Calculations on Ag₄Ba₂InSn₃ [P-4m2, tetragonal] with DFT-r2SCAN yield a unit-cell parameter a of 4.820 Å and a unit-cell edge length c of 11.53 Å.
With DFT-HSE06, we obtain for the (010) surface of BiCdClS₂ [C2/m, monoclinic] (t_film = 7.9 Å) a mean NN distance of 2.559 Å, a slab thickness between the outermost nuclei of 6.552 Å and a shortest interatomic distance d_min of 2.526 Å.
Calculations on fluorine replacing oxygen (site 1 of 2) in O₅Rb₄Rh [I4, tetragonal] (sublattice concentration 1/15) with DFT-r2SCAN (remark: doubtful: the moment doesn't fit the electron count, so bands are partly filled on this k-mesh) yield a calculated max. energy gap near E_F of 0.653 eV and a calculated E_gap (HOMO-LUMO) of 0.000 eV.
Calculations on the (100) surface of Ga₂GeMgO₆ [C2/c, monoclinic] (t_film = 8.3 Å) with DFT (LDA) yield an electron affinity (EA) of 5.2 eV.
Calculations on a neutral N vacancy (site 2 of 4) in HfTi2N3 [P-1] (24-atom cell) with DFT-PBEsol yield a DOS within ~0.4 eV of E_F of 0.387 states/eV per atom.
With r2SCAN+D3(BJ), we obtain for the (100) surface of AuGa₂InLa [Imm2, orthorhombic] (t_film = 8.7 Å) a work function φ of 4.0 eV.
Calculations on the (10-11) surface of CoCu₆ [R-3m, rhombohedral] (t_film = 10.8 Å) with DFT-PBEsol yield a work function φ of 4.7 eV.
With TM, we obtain for a neutral manganese vacancy in Al₄Cu₃Mn [P4/mmm, tetragonal] (supercell size: 32 atoms) (remark: doubtful) a DOS within ~0.4 eV of E_F of 0.368 states/eV per atom, a spin polarization near the Fermi level of -15.87 %, a total spin moment m_s of the cell of 3.906 μB and a largest local magnetic moment (spin contribution) of 2.597 μB.
Calculations on a neutral gallium vacancy (11-fold site) in BaGa₆Ni₄ [P-6m2, hexagonal] (supercell size: 33 atoms) with TASK yield a DOS within ~0.4 eV of E_F of 0.429 states/eV per atom.
With rVV10, we obtain for a 2D sheet of Bi₂SSe₂ [R3m, rhombohedral] (1 monolayer) (remark: doubtful) an electron affinity (EA) of 5.6 eV.
With rMS-RPBEl, we obtain for Hg₂I₄Rb₂Sn [I4/mmm, tetragonal] (remark: doubtful: it includes the strain energy of another functional's geometry) a formation energy from the elements of -0.8 eV per atom.
Calculations on the (100) surface of AuCuPtTi [I-4m2, tetragonal] (t_film = 5.8 Å) with DFT-HSE06 yield a work function φ of 4.8 eV.
With r2SCAN+D3(BJ), we obtain for a neutral hydrogen interstitial in HfLa₂O₅ [Cmcm, orthorhombic] (supercell size: 48 atoms) a total spin moment m_s of the cell of 1 μB and a largest local magnetic moment (spin contribution) of 0.043 μB.
With DFT (LDA), we obtain for Au7Ag2 [P-31m] a DOS within ~0.2 eV of E_F of 0.259 states/eV per atom.
With r2SCAN+D3(BJ), we obtain for a neutral tellurium-on-sulfur antisite (site 1 of 4) in HfS₂SnTe₂ [P3m1, trigonal] (supercell size: 36 atoms) a DOS within ~0.4 eV of E_F of 0.300 states/eV per atom.
With DFT-PBEsol, we obtain for Ir substituting for Sn in A15 Mo3Sn [Pm-3n] (1 in 8) a DOS within ~0.4 eV of E_F of 0.619 states/eV per atom.
With DFT-r2SCAN, we obtain for Ga₄Sb₂SnTe [Fmm2, orthorhombic] (remark: doubtful: so small a gap may close between the k-points) a calculated band-gap energy of 0.0 eV.
With DFT-PBEsol, we obtain for a neutral iridium vacancy in Co₂IrNi₃Si₆ [Pmm2, orthorhombic] (48 atoms per supercell, pure elements as reference) an E_f of 1.6 eV.
Calculations on Mg substituting for Pt in Pt2B [P63/mmc] (1 in 16) with PET-MAD-S 1.6 (machine-learned potential) yield a ΔE_sub of -1.1 eV.
With DFT-HSE06, we obtain for vanadium replacing chromium (next to 4 Cr and 4 Ti) in Cr₂MnTi [F-43m, cubic] (sublattice concentration 1/16) a ΔE_sub of -0.9 eV.
With r2SCAN+D3(BJ), we obtain for a 2D sheet of SSe₇Sn₃Ta [Pm, monoclinic] (2L) a work function φ of 5.4 eV.
With DFT-PBEsol, we obtain for the (0001) surface of D019 Ni₃Sn (t_film = 8.4 Å) a surface energy of 1.7 J/m^2.
With r2SCAN+rVV10, we obtain for the (10-10) surface of LaNiP₂Sc [P6₃mc, hexagonal] (t_film = 10.4 Å) (remark: doubtful: it includes the strain energy of another functional's geometry) a surface energy of 2.0 J/m^2.
With TM, we obtain for a sheet of Ni2SnTe2 [P63/mmc] (1 layer) a calculated band-gap energy of 0.0 eV.
With MACE-MPA-0 (machine-learned potential), we obtain for RuIrCu [P4/nmm] a volume per atom of 14 Å³/atom.
With DFT-PBEsol, we obtain for the (110) surface of AlMn₂Mo [P4/mmm, tetragonal] (t_film = 8.3 Å) a surface energy of 2.5 J/m^2.
Calculations on lanthanum replacing barium in Ag₂BaSb₂ [Cmme, orthorhombic] (sublattice concentration 1/6) with DFT-r2SCAN yield a ΔE_sub of 0.2 eV.
Calculations on palladium replacing platinum in Cr3Si-type Mo₃Pt (sublattice concentration 1/8) with DFT-r2SCAN yield a DOS within ~0.4 eV of E_F of 0.972 states/eV per atom.
Calculations on INaO₄ [C2/c, monoclinic] with HSE06@PBE yield a calculated max. energy gap near E_F of 4.123 eV and a calculated E_gap (HOMO-LUMO) of 4.123 eV.
With r2SCAN+rVV10, we obtain for a neutral cadmium vacancy (site 1 of 3) in Cd₃S₄Zn [R3m, rhombohedral] (32 atoms per supercell, pure elements as reference) an E_f of 4.3 eV.
Calculations on the (100) surface of LaPt₂Zn₂ [I4/mmm, tetragonal] (t_film = 4.0 Å) with DFT-PBEsol yield a surface energy of 1.3 J/m^2.
Calculations on CrFeSb₄ [P2/m, monoclinic] with DFT-HSE06 (remark: doubtful: it includes the strain energy of another functional's geometry) yield a formation energy from the elements of 0.0 eV per atom.